First-principles data

[r2SCAN+rVV10] Ge–Te–Se glass (26 at.% Ge, 67 at.% Te and 7 at.% Se) (remark: a learned potential made the glass): electronic dielectric constant = 17.1, static dielectric constant ε0 = 28.5
[r2SCAN+rVV10] GeO glass (atomic ratio Ge:O = 33.3:66.7) (remark: a learned potential made the glass): electronic dielectric constant = 2.64, static dielectric constant ε0 = 5.57
[r2SCAN+rVV10] aluminum strontium titanium oxide glass (Sr/(Al+Sr+Ti) = 0.25, Ti/(Al+Sr+Ti) = 0.14) (remark: a learned potential made the glass): electronic dielectric constant = 3.06, static dielectric constant ε0 = 10.7
[r2SCAN+rVV10] In-Sn-O glass (cation ratio In:Sn = 75:25) (remark: a learned potential made the glass): electronic dielectric constant = 4.50, static dielectric constant ε0 = 17.0